Calculated properties

[r2SCAN on HSE06 geometries] diamond (carbon), pair made of a substitutional Be atom and a single vacancy (Be_C–v_C), charge -3, spin 1/2, about Cs symmetry, nucleus: C with 4 C at 1.52 to 1.56 Å, 1.52 Å from the atom with the most spin, mean of 2 alike (remark: in a test radical the isotropic part was over 25% off the all-electron value): isotropic ¹³C hyperfine coupling a = -13.6 MHz, axial ¹³C hyperfine coupling b (A∥ = a + 2b) = 0.64 MHz
[rev-vdW-DF2] Ge(100)-(2×1), with one OH and one H on each dimer, and every OH on the same side of the row, band of the rock of CH2 bonded to C and N (mixed with the rock of CH3 bonded to C; the lower in wavenumber of 2 such; 2 modes per cell) at the reacting site after the step O-H* + Hf(NEtMe)4 → O-Hf(NEtMe)3* + HNEtMe, 1.3 nm² cell (remark: not checked against measurements; the product may have lower forms): infrared intensity (per cell, field normal to the surface) = 2.3 km/mol
[DD-RSH-CAM] ordered Mg0.5Zn0.5Se [P-4m2], Ag atom occupying a Mg lattice site (Ag_Mg), ordered alloy (remark: a lower state may be missing; a further charge may be stable; this method missed its lab check): lowest stable charge = -1 e
[LC-ωPBE-D3(BJ)/SMD//B3LYP-D4] aqueous cleavage of the B-O bond of [BF3-OSiH3]⁻ (a cluster model of borosilicate glass) by acid hydrolysis with H3O⁺, with 3 extra water molecules treated explicitly, 1 mol L⁻¹ etchant, direct pathway involving no adduct (remark: this method missed its lab check): Gibbs energy of the reactant complex relative to the separated reactants (25 °C) = 22.7 kJ/mol, Gibbs energy of the transition state relative to the separated reactants (B-O forms, B-O breaks and H transfer, 25 °C) = 117.5 kJ/mol, Gibbs energy of the product complex relative to the separated reactants (25 °C) = 30.2 kJ/mol
[HSE06 on r2SCAN geometries] amorphous In-Ga-Zn oxide (In:Ga:Zn = 3:2:1), O atom (bonded to 3 In and 1 Ga; 3.81 Å from the defect) at an O vacancy holding one H (charge +1; as H on metal; the missing O was bonded to 3 In; nearest metals In at 2.0 Å, In at 2.5 Å, In at 3.2 Å, In at 3.3 Å and Ga at 3.5 Å) (remark: such values missed their lab check; a learned potential made the glass; the sign means little, as η is near 1): quadrupole coupling C_Q of ¹⁷O = -2.47 MHz
[DFT (r2SCAN)] hexagonal lanthanum oxide [P-3m1], Ni atom occupying a La lattice site (Ni_La), total magnetization (μB): 5 for q = +2, 4 for q = +1 (remark: the same atoms are lower as another defect; the spin is unsure; the host also self-traps holes; such barriers missed their lab check, and real ones can be far lower): classical capture barrier from the configuration-coordinate curves (hole capture at charge +1) = 0.09 eV
[HSE06 on r2SCAN geometries] Si3Ge (P-4m2) with Bi on 3.12% of the Ge sites (3.8×10²⁰ cm⁻³), ordered alloy, periodic array of neutral dopants, at the undoped r2SCAN lattice, no spin-orbit coupling (remark: not checked against measurements): shift on doping of the lowest level into which the conduction band edge splits = -0.157 eV, spectral weight of the lowest level into which the conduction band edge splits = 87 %, shift on doping of the second-lowest level into which the conduction band edge splits = 0.234 eV, spectral weight of the second-lowest level into which the conduction band edge splits = 8 %
[PBE0-D4//rev-vdW-DF2] solid Zr(C11H23N2)(C5Me5)Cl2 (C11H23N2 has SMILES CCN=C([N-]C(C)(C)C)C(C)(C)C), P21/c molecular crystal, primitive cell of 8 formula units, disorder represented by an ordered model (remark: the same calculation in rev-vdW-DF2 missed its lab check on differences between like compounds): static sublimation energy (no vibrations) = 121.3 kJ/mol, sublimation enthalpy at 298 K (estimated as the static energy minus 2RT) = 116.4 kJ/mol, D4 dispersion part of the static sublimation energy = 132.4 kJ/mol
[r2SCAN+rVV10] clean AlN (10-10) facet, reaction Ga(CH3)3(g) → Ga(CH3)2* + CH3* (dissociative adsorption; Ga(CH3)2 goes to the N atom and CH3 to the Al atom) at two top atoms that face each other across a trough (bare Al and bare N), slab model with a 1.23 nm² lateral cell (remark: the saddle covers only a later part of the step; the saddle may be that of another motion): Ga-N distance at the transition state (a bond that the reaction forms) = 1.92 Å, C-Al distance at the transition state (a bond that the reaction forms) = 2.01 Å, Ga-C distance at the transition state (a bond that the reaction breaks) = 2.78 Å, lower bound on the transition state's imaginary frequency = 56 cm-1
[r2SCAN+rVV10] polar orthorhombic HfO2 (No. 29) with 3.12% of the anions replaced by N and 1.56% of the O sites vacant to balance charge, (001) epilayer, biaxial strain ε_∥ = -2%, cell contents Hf32O61N2: volume per cation site = 32.32 Å³, mean polar displacement of the anions from their fluorite sites = 0.286 Å, mean in-plane stress (positive if tensile) = -10.5 GPa
[r2SCAN+rVV10] MFM capacitor at V = 0 (film: Pca21 ZrO2 (001), both electrodes: Au (111)), 8 cation layers thick, fcc Au strained to match the film, abrupt interfaces, single domain, polarization referenced to cubic fluorite (remark: this method missed its lab check; an electrode reconstructed; includes any change in the interface's bonding): change in the electron barrier on polarization switching (pointing away from the electrode minus toward it) = -0.20 eV, effective screening length = -0.015 Å
[r2SCAN+rVV10//rev-vdW-DF2] decomposition of surface-bound HCHO to surface-bound HCO and H on Mo(110) with 3.6 coadsorbed PF3 per nm², slab area 1.12 × 10⁻¹⁴ cm² per cell (remark: the same calculation in rev-vdW-DF2 missed its lab check on clean surfaces' barriers): activation barrier from the adsorbed reactant = 0.51 eV, reverse activation barrier from the separately adsorbed products = 0.90 eV, energy of the transition state less that on the clean surface, both relative to the gas = 0.03 eV
[r2SCAN+rVV10] antipolar Pbca-ZrO2 with 6.25% of the host cations replaced by erbium and 1.56% of the oxygen sites left vacant to compensate, ε_xx = ε_yy = 0% referred to the polar phase's (111) plane, this phase's own lowest-energy orientation, one SQS realization, Zr30Er2O63: mean Bader charge of Er = 2.20 e, mean Bader charge of Zr = 2.69 e, mean Bader charge of O = -1.35 e
[DFT (r2SCAN)] amorphous In-Ga oxide (In:Ga = 1:2), In atom (bonded to 6 O; 3.88 Å from the defect) at an O vacancy (charge 0; the missing O was bonded to 1 In and 2 Ga; nearest metals Ga at 1.6 Å, In at 1.7 Å, Ga at 1.9 Å, Ga at 3.0 Å and Ga at 3.4 Å) (remark: such values missed their lab check, which had only other elements; a learned potential made the glass): quadrupole coupling C_Q of ¹¹⁵In = -254 MHz, field-gradient asymmetry η = 0.59
[HSE06 on r2SCAN+rVV10 geometries] polar orthorhombic Hf0.5Zr0.5O2 (space group Pca2_1) with 3.12% of the cations replaced by Ca and 6.25% by Ta, fully relaxed, one Zr15Hf14Ta2CaO64 SQS, uniform switching through the tetragonal P4_2/nmc structure (remark: not checked against measurements): switching barrier = 52.2 meV per formula unit
[LAK on r2SCAN geometries] In-Ga-O in the amorphous phase (In:Ga at. ratio 2:1), O atom (bonded to 3 In; 3.99 Å from the defect) at an O vacancy holding two H (charge +2; as one H on metal and a hydroxyl; the missing O was bonded to 1 In and 2 Ga; nearest metals Ga at 2.0 Å, Ga at 2.1 Å, In at 2.4 Å, In at 3.0 Å and Ga at 3.7 Å) (remark: such values missed their lab check; a learned potential made the glass): quadrupole coupling C_Q of ¹⁷O = 4.07 MHz
[DFT (r2SCAN)] amorphous In-Ga-Zn-O (In:Ga:Zn = 10:1:1), In atom (bonded to 6 O; 2.14 Å from the defect) at an O vacancy (charge 0; the missing O was bonded to 3 In; nearest metals In at 2.1 Å, In at 2.2 Å, In at 2.8 Å, In at 3.6 Å and In at 3.6 Å) (remark: such values missed their lab check, which had only other elements; a learned potential made the glass; it may ionize in a larger cell; includes a lasting rearrangement of the glass): quadrupole coupling C_Q of ¹¹⁵In = -257 MHz, field-gradient asymmetry η = 0.48
[hybrid DFT (HSE06)] oxygen interstitial near the heterointerface of an amorphous Al2O3 film on amorphous InGaZnO4, 1.5 Å into the amorphous InGaZnO4 from interface 2, bonded to 1 In + 2 O at charge +2, bonded to 1 Al + 1 Ga + 1 In + 1 Zn at charge -2 (remark: one site in one model; its depth differs with its charge; this method missed its lab check): effective correlation energy U (charge 0) = 0.39 eV
[optB86b-vdW on r2SCAN geometries] Pd2Si [P-62m], Sc on Si's site, the lowest of the inequivalent sites, rich limits set by the pure elements or spontaneous vacancies, ignoring other compounds (remark: not checked against measurements): solution energy (Pd-rich, Sc from bulk Sc) = -2.30 eV, solution energy (Si-rich, Sc from bulk Sc) = -0.28 eV
[DD-RSH-CAM] bixbyite yttrium oxide, interstitial Ni atom (Ni_i) (remark: a lower state may be missing; a charge may not be stable; the carriers may be the host's own; a further charge may be stable; this method missed its lab check): lowest stable charge = -3 e
[ωB97M-V//ωB97X-D3(BJ)] formation of Hf(N(CH3)2)3(SiHCl2) and HN(CH3)2 from Hf(N(CH3)2)4 and SiH2Cl2 in the gas phase (remark: not checked against measurements; part of the path wasn't followed, so the barrier may be higher): transition-state enthalpy at 298 K (relative to the separated reactants, singlet path, step 1 of 2) = 66.0 kJ/mol
[DFT (PBEsol)] Ruddlesden–Popper (RP) compound Ca5Ti4O13, at 0 K, fixed strain, monodomain, Cmc2_1 at zero stress, axes a ≤ b from the undistorted RP cell (remark: the same calculation in r2SCAN+rVV10 missed its lab check; a very soft mode makes the permittivity uncertain along one axis; functionals disagree over twofold along one direction; the cell is polar, so this may be a frozen ferroelectric's response): static permittivity along a = 435, static permittivity along b = 435, static permittivity along c = 43.8
[rev-vdW-DF2] adsorbed SiH2CH3 on iPr-dad-precovered (0.6 nm⁻²) Ni/Si-terminated NiSi(111), 1.54 nm² cell, iPr-dad: 1,4-diisopropyl-1,4-diazabutadiene (remark: this method missed its lab check on clean surfaces; the clean surface's cell may differ in width): change in adsorption energy from the clean surface (positive if weaker) = -0.02 eV
[hybrid DFT (HSE06)] 4H-SiC [P63mc], Rh on Si's site, 4H polytype, charge -2, spin 3/2, on the hexagonal site of Si, about C3v symmetry, nucleus: C with 4 Si at 1.86 to 1.91 Å, 4.77 Å from the atom with the most spin, mean of 9 alike: principal ¹³C hyperfine value (smallest in size) = 5.14 MHz, principal ¹³C hyperfine value (middle in size) = 5.16 MHz, principal ¹³C hyperfine value (largest in size) = 7.30 MHz, core-polarization part of the isotropic ¹³C hyperfine coupling = -0.55 MHz
[r2SCAN-D4//ωB97X-D3(BJ) (ωB97X-V for some structures)] intermediate of the gas-phase ligand exchange Mo(N(CH3)2)4 + SiH2I2 → Mo(N(CH3)2)3I + SiH2IN(CH3)2, spin singlet, original and newly formed bonds coexisting (remark: not checked against measurements): enthalpy at 298 K relative to the separated reactants = 2.5 kJ/mol
[r2SCAN molecular dynamics] fluorinated monoclinic HfO2(-111) with 18.3 F per nm², after 4.6 exchanges per nm² of O for 2 F, one impact of a neutral 25 eV Ar atom, impacting along the normal, with in-plane distances of 0.85 Å from F (2.1 Å below the surface top) and 1.61 Å from Hf (2.9 Å below the surface top), at 0 K (remark: not checked against measurements; one trajectory, not a mean): number of the slab's bonds left broken = 0.00
[LAK on r2SCAN+rVV10 geometries] Nb-substituted 2H-MoTe2 (P63/mmc, 4.17% of Mo replaced, N_Nb = 5.4×10²⁰ cm⁻³), layered crystal in bulk form, neutral dopant superlattice, r2SCAN+rVV10 cell parameters of the undoped host, SOC excluded (remark: not checked against measurements; the sampled k-points may miss some valleys): Fermi level below the valence band edge (undoped host with as many holes in jellium) = 0.121 eV
[CCSD(T)//ωB97X-D3(BJ)] gas-phase dissociative ionization e⁻ + B(SMe)3 → B(SMe)2 + SMe⁺ (rearranged) + 2 e⁻ (remark: not checked against measurements): thermochemical threshold energy at 0 K = 12.11 eV
[r2SCAN+rVV10] (Na, In)-codoped ZnO in the rocksalt structure (25% and 25% of cation sites, respectively), unstressed, disorder represented by a single Zn24Na12In12O48 quasirandom cell (remark: this method missed its lab check): energy relative to the wurtzite phase = -148.8 meV per formula unit
[rev-vdW-DF2] N2 on unpassivated, bare Ta(110), 0.81 intact molecules per nm² (remark: the same calculation in r2SCAN+rVV10 missed its lab check): adsorption energy (negative if bound) = -3.08 eV
[transition-state theory on rev-vdW-DF2//r2SCAN+rVV10] β-Si3N4(0001) slab with 6.0 NH2 and 6.0 NH surface sites per nm², reaction N-TaCl4* + N2H4 → N-TaCl3(NHNH2)* + HCl (co-reactant's ligand exchange; following N-H* + TaCl5 → N-TaCl4* + HCl; the grafted Ta is bonded to one N of the surface; one surface proton has also moved), simulation box cross-sectional area: 1.50 nm2 (remark: r2SCAN+rVV10 missed its lab check on barriers; a higher saddle may lie on the way; other bonds change too; the products lie above the transition state): log10 of the rate constant of crossing the barrier in s⁻¹ (from the adsorbed state, 400 °C) = 2.9
[r2SCAN-D4//ωB97X-D3(BJ)] TaI5 + (CH3)2NNH2 → Ta(CH3N(CH3)NH)I4 + HI (protonolysis, gas phase) (remark: the same calculation in ωB97M-V missed its lab check on transition metals' reaction enthalpies): reaction enthalpy at 298 K = -33.4 kJ/mol